formula; symmetry; system; method; result
Zr2PtCo3Si4; P-4m2; -; HISS; electronic DOS in a window of about ±0.4 eV centered on the Fermi energy 0.283 states/eV per atom
YCu2Ni2In; P-4m2; 2/2 superlattice; vdW-DF-cx; electronic DOS in a window of about ±0.4 eV centered on the Fermi energy 0.657 states/eV per atom
CrB-type YGe; -; -; vdW-DF-C09; electronic DOS in a window of about ±0.4 eV centered on the Fermi energy 0.525 states/eV per atom
LaTa2Sn2; I4/mmm; -; r²SCAN; electronic DOS in a window of about ±0.4 eV centered on the Fermi energy 0.370 states/eV per atom
ordered Hf0.25Zr0.25Ti0.5N; P2/m; -; PBEsol; electronic DOS in a window of about ±0.4 eV centered on the Fermi energy 0.382 states/eV per atom
AgAu; Pm-3m; 1/1 superlattice; HSE06; electronic DOS in a window of about ±0.4 eV centered on the Fermi energy 0.234 states/eV per atom
Mn4Fe2Pb3Ge3; Pmma; 2/2 superlattice; r²SCAN; "electronic DOS in a window of about ±0.4 eV centered on the Fermi energy 0.541 states/eV per atom; degree of spin polarisation around E_F 3.30 %; maximum local spin moment 3.086 μB"
Ni2ZnHgGa2; P-4m2; 2 + 2 superlattice; r²SCAN; electronic DOS in a window of about ±0.4 eV centered on the Fermi energy 0.397 states/eV per atom
Fe3AlSi2; P4/mmm; -; MS2; electronic DOS in a window of about ±0.4 eV centered on the Fermi energy 0.514 states/eV per atom
Nb2B3; Cmcm; -; PBEsol; electronic DOS in a window of about ±0.4 eV centered on the Fermi energy 0.279 states/eV per atom
Y3ZrIr2Rh2; P4mm; 2/2 superlattice; LDA; electronic DOS in a window of about ±0.4 eV centered on the Fermi energy 0.545 states/eV per atom
Mn3Co; P-6m2; -; PBEsol; electronic DOS in a window of about ±0.4 eV centered on the Fermi energy 1.336 states/eV per atom
full-Heusler Co2FeGa; -; -; r²SCAN; "electronic DOS in a window of about ±0.4 eV centered on the Fermi energy 0.465 states/eV per atom; degree of spin polarisation around E_F -20.09 %; maximum local spin moment 2.962 μB; orbital contribution to the magnetic moment of the most magnetic element 0.038 μB"
CaCuAuSn2; P2/m; 1 + 1 superlattice; PBEsol; "electronic DOS in a window of about ±0.4 eV centered on the Fermi energy 0.375 states/eV per atom; G_VRH 23.37 GPa; modulus of elasticity (Hill average) 63.12 GPa; ν_VRH 0.350; v_L (polycrystal) 3.566 km s⁻¹; transverse acoustic velocity v_T in polycrystalline form 1.712 km s⁻¹"
Nb5Cu; Cmmm; -; mTASK; electronic DOS in a window of about ±0.4 eV centered on the Fermi energy 0.920 states/eV per atom
YNi; P63/mmc; -; r²SCAN; electronic DOS in a window of about ±0.4 eV centered on the Fermi energy 0.599 states/eV per atom